Simulation summary

[r2SCAN+rVV10] SeTe3W2 [Pm], temp. 300 K: frequency below which phonons contribute 50% of κ_L in 100 nm grains = 54 1/cm, frequency below which phonons contribute 90% of κ_L in 100 nm grains = 101 1/cm
[r2SCAN+rVV10] GeSiAsP [P3m1], at 300 K: frequency below which phonons contribute 50% of κ_L in 100 nm grains = 90 1/cm, frequency below which phonons contribute 90% of κ_L in 100 nm grains = 193 1/cm
[r2SCAN+U] Mg6MnNiO8 [P4/mmm], temp. 300 K: frequency below which phonons contribute 50% of κ_L in 100 nm grains = 168 1/cm, frequency below which phonons contribute 90% of κ_L in 100 nm grains = 350 1/cm
[r²SCAN] GaO6ScTe [P-31c], temp. 600 K: frequency below which phonons contribute 50% of κ_L in 100 nm grains = 94 1/cm, frequency below which phonons contribute 90% of κ_L in 100 nm grains = 275 1/cm
[r²SCAN] Cr2S3 [P21/m], at 600 K: frequency below which phonons contribute 50% of κ_L in 100 nm grains = 91 1/cm, frequency below which phonons contribute 90% of κ_L in 100 nm grains = 180 1/cm
[r2SCAN+U] Fe2TiO4 [C2/c], at 300 K: frequency below which phonons contribute 50% of κ_L in 100 nm grains = 73 1/cm, frequency below which phonons contribute 90% of κ_L in 100 nm grains = 212 1/cm
[r2SCAN+rVV10] La2OTe2 [Ibam], at 300 K: frequency below which phonons contribute 50% of κ_L in 100 nm grains = 51 1/cm, frequency below which phonons contribute 90% of κ_L in 100 nm grains = 130 1/cm
[r²SCAN] paracelsian-type Ga2O8Si2Sr, temp. 600 K: frequency below which phonons contribute 50% of κ_L in 100 nm grains = 49 1/cm, frequency below which phonons contribute 90% of κ_L in 100 nm grains = 165 1/cm
[r2SCAN+rVV10] diphosphorus trisulfide [Pmn2_1], temp. 600 K: frequency below which phonons contribute 50% of κ_L in 100 nm grains = 82 1/cm, frequency below which phonons contribute 90% of κ_L in 100 nm grains = 211 1/cm
[r2SCAN+U] Mg14NiO16Zn [P4/mmm], temp. 600 K: frequency below which phonons contribute 50% of κ_L in 100 nm grains = 157 1/cm, frequency below which phonons contribute 90% of κ_L in 100 nm grains = 440 1/cm
[r²SCAN] YSi3N5 [P212121], at 600 K: frequency below which phonons contribute 50% of κ_L in 100 nm grains = 99 1/cm, frequency below which phonons contribute 90% of κ_L in 100 nm grains = 541 1/cm
[r²SCAN] La2EuS4 [I-42d], at 300 K: frequency below which phonons contribute 50% of κ_L in 100 nm grains = 47 1/cm, frequency below which phonons contribute 90% of κ_L in 100 nm grains = 108 1/cm